The reaction N2H4 → NHNH2* + H* (dissociative adsorption) on bare Si(100), with buckled dimers (p(2×2)) (in-plane supercell area of 1.18 nm²) was studied in r2SCAN+rVV10 (remark: its k-points omit Γ, so the gap may be too wide), where its position of the slab's highest filled level on the vacuum scale prior to the reaction step equals -5.35 eV and its lowest unoccupied energy level of the starting slab with respect to vacuum equals -4.91 eV.

The reaction O-InMe2* + NH2 → O-InMe(CH2)* + NH3 (hydrogen abstraction by a radical; following O-H* + InMe3 → O-InMe2* + CH4; the grafted In is bonded to one O and one OH of the surface) on (101) face of α-cristobalite (SiO₂) bearing 4.9 single silanols (≡Si–OH) per square nanometre (in-plane supercell area of 1.63 nm²) was studied in r2SCAN+rVV10, where its energy of the slab's highest occupied state with respect to vacuum after reaction and desorption of any gaseous byproduct equals -5.92 eV, its vacuum-referenced LUMO level of the slab after the step and desorption of any gaseous product equals -2.76 eV and its post-step minus pre-step surface dipole moment per cell (outward positive, any released gas excluded) equals -0.04 e Å.